Computed values

## Al4Rb3KAs4O2 [P1]
DFT (r2SCAN) results
alloy formation enthalpy from the C2/m parent compounds Rb2Al2As2O and K2Al2As2O: 2.024 meV per atom

## HfH2Se2 [C2/m]
hybrid DFT (HSE06) results
calculated bandgap energy: 1.37 eV

## γ-magnesium orthosilicate, Cd substitutional on Si, Cd doping level: 25%
GW (G0W0@HSE06) results
remark: doubtful: the cells may differ in a second way, such as a distortion that only some of them made, so their differences needn't come from the stated change
calculated largest eigenvalue gap in the neighborhood of the Fermi level: 2.868 eV
calculated E_LUMO − E_HOMO: 2.684 eV
lab value: undoped Mg2SiO4 (forsterite, Pnma): band gap = 7.8 eV

## Ti6CoSe2 [P-62m]
PBEsol+DMFT results
largest screened d-shell local moment in the paramagnetic phase: 0.177 μ_B
maximum short-time (τ = 0) d-shell moment: 1.649 μ_B
effective mass enhancement: 1.238